Computed values

compound & symmetry & functional & size of the largest magnetic moment inside any scandium atomic sphere [Bohr magnetons] \\
\hline
Sc$_{4}$AuC$_{2}$Bi & P-6m2 & HSE06 & 0.13 \\